At the r2SCAN+rVV10 level, PdGeS (space group P213) shows a density of 6.84 g/cm³, an energy above competing phases of 23 meV/atom and a cohesive energy of 4.35 eV/atom. At the r2SCAN+rVV10 level, KCaH3 (space group Pm-3m) shows a density of 1.57 g/cm³ and a cohesive energy of 2.53 eV/atom. At the r2SCAN+rVV10 level, SrAl4O7 (strontium dialuminate) (space group C2/c) shows a density of 3.28 g/cm³, an energy above competing phases of 30 meV/atom and a cohesive energy of 6.42 eV/atom. When SrAl4O7 (β, orthorhombic, Cmme) is measured, the density is 4.84 g/cm³ (single crystal, X-ray density, phase prepared at high pressure). At the r2SCAN level, NaSrNi2N2 (space group Pmmm) shows a density of 4.43 g/cm³, an energy above competing phases of 44 meV/atom, a cohesive energy of 3.97 eV/atom and a states at Fermi level of 0.34 per eV per atom. At the r2SCAN level, Ba2OI2 (space group Ibam) shows a density of 4.95 g/cm³, an energy above competing phases of -40 meV/atom and a cohesive energy of 4.37 eV/atom. According to r2SCAN+rVV10, Pb3GeS4 (space group P213) has a density of 6.88 g/cm³, an energy above competing phases of 21 meV/atom and a cohesive energy of 3.78 eV/atom. At the r2SCAN level, LiSi8 (space group Imm2) shows a density of 2.32 g/cm³, an energy above competing phases of 107 meV/atom, a cohesive energy of 4.27 eV/atom and a states at Fermi level of 0.33 per eV per atom. According to PBE, ZrNbGaC (space group P-3m1) has a density of 6.98 g/cm³, an energy above competing phases of 11 meV/atom, a cohesive energy of 6.56 eV/atom and a states at Fermi level of 0.30 per eV per atom. At the r2SCAN+rVV10 level, La2AcTl (space group P42/mmc) shows a density of 8.73 g/cm³, a cohesive energy of 3.95 eV/atom and a states at Fermi level of 1.175 per eV per atom. At the r2SCAN level, SrTl3 (space group Pm-3m) shows a density of 9.63 g/cm³, an energy above competing phases of 27 meV/atom, a cohesive energy of 2.31 eV/atom and a states at Fermi level of 0.57 per eV per atom. According to r2SCAN, Ta3VN6 (space group Cmm2) has a density of 11.37 g/cm³, an energy above competing phases of 170 meV/atom, a cohesive energy of 6.85 eV/atom and a states at Fermi level of 0.02 per eV per atom. According to r2SCAN, CsNbMoN4 (space group P63) has a density of 4.21 g/cm³, an energy above competing phases of 35 meV/atom and a cohesive energy of 5.29 eV/atom. At the r2SCAN+rVV10 level, Li5TiP3 (space group C2/m) shows a density of 1.91 g/cm³, an energy above competing phases of 19 meV/atom and a cohesive energy of 3.50 eV/atom. According to r2SCAN, OsGa3 (space group P42/mnm) has a density of 9.30 g/cm³, an energy above competing phases of -143 meV/atom and a cohesive energy of 4.45 eV/atom. At the r2SCAN+rVV10 level, PtGeSe (space group Pca21) shows a density of 10.45 g/cm³, an energy above competing phases of -201 meV/atom and a cohesive energy of 4.92 eV/atom. Measurements on it find a density of 10.52 g/cm³ (orthorhombic, X-ray density). According to r2SCAN, CuNbO3F (space group P-1) has a density of 4.95 g/cm³ and a cohesive energy of 5.58 eV/atom. According to vdW-DF3-opt2, ScTeCl (space group Pmmn) has a density of 4.09 g/cm³ and an energy above competing phases of 42 meV/atom. At the r2SCAN+rVV10 level, Rb2TeI2Cl4 (space group C2/m) shows a density of 3.80 g/cm³, an energy above competing phases of 39 meV/atom and a cohesive energy of 2.66 eV/atom. According to r2SCAN+rVV10, Y3H4Cl2 (space group P-3m1) has a density of 3.91 g/cm³, an energy above competing phases of -2 meV/atom, a cohesive energy of 4.19 eV/atom and a states at Fermi level of 0.15 per eV per atom. At the r2SCAN level, BaPtP (space group P63/mmc) shows a density of 8.31 g/cm³, an energy above competing phases of 75 meV/atom, a cohesive energy of 4.88 eV/atom and a states at Fermi level of 0.64 per eV per atom. At the PBEsol level, Nb2In7C (space group R-3m) shows a density of 7.82 g/cm³ and a states at Fermi level of 0.43 per eV per atom. According to r2SCAN, YB2C (space group R-3m) has a density of 4.49 g/cm³ and a states at Fermi level of 0.219 per eV per atom. According to r2SCAN+rVV10, Cs2PbGeBr6 (space group Fm-3m) has a density of 4.64 g/cm³ and a cohesive energy of 3.10 eV/atom. According to r2SCAN, SrMg4Se5 (space group Imm2) has a density of 3.43 g/cm³ and a cohesive energy of 3.67 eV/atom. At the r2SCAN level, D022 titanium trialuminide (space group I4/mmm) shows a density of 3.41 g/cm³, an energy above competing phases of 9 meV/atom and a states at Fermi level of 0.40 per eV per atom. Experimentally, TiAl3 (I4/mmm) has a density of 3.4 g/cm³. At the r2SCAN+rVV10 level, Sr3SnS (space group Pnma) shows a density of 3.92 g/cm³, an energy above competing phases of 54 meV/atom and a cohesive energy of 3.88 eV/atom. According to r2SCAN, NaSrLaI6 (space group P-31c) has a density of 4.15 g/cm³, an energy above competing phases of 31 meV/atom and a cohesive energy of 3.33 eV/atom. According to r2SCAN, LiPdH2 (space group R-3m) has a density of 5.68 g/cm³, an energy above competing phases of 116 meV/atom, a cohesive energy of 2.86 eV/atom and a states at Fermi level of 0.14 per eV per atom. According to PBE, Ba5Hg3Pb3 (space group P-6m2) has a density of 7.70 g/cm³, an energy above competing phases of 121 meV/atom, a cohesive energy of 2.17 eV/atom and a states at Fermi level of 0.71 per eV per atom. At the r2SCAN+rVV10 level, LiCaCl3 (space group R-3c) shows a density of 2.06 g/cm³, an energy above competing phases of 46 meV/atom and a cohesive energy of 4.04 eV/atom. At the r2SCAN+rVV10 level, TlFeSe2 (space group C2/m) shows a density of 6.70 g/cm³, an energy above competing phases of -71 meV/atom and a cohesive energy of 3.63 eV/atom. At the r2SCAN+rVV10 level, YPoSe (space group Immm) shows a density of 7.15 g/cm³, an energy above competing phases of 57 meV/atom, a cohesive energy of 4.71 eV/atom and a states at Fermi level of 0.16 per eV per atom.